1. ZnNS₃ (space group #12): rVV10 cell volume per atom 17.7 Å3/atom
2. NiVCaAs₂ (space group #119), in the unit cell of SrVNiAs₂: MACE-MPA-0 (machine-learned potential) lowest q = 0 optical phonon frequency ν_opt (minus sign if imaginary) 70.30 cm^-1
3. PbSrBa₂Se₄ (space group #10): r2SCAN (remark: without LO-TO splitting) highest Γ-point phonon frequency 143 cm^-1
4. Al₂GaP₂Sb (space group #119), ε_biax = +3% in the (001) plane: PBEsol cell volume per atom 23.7 Å3/atom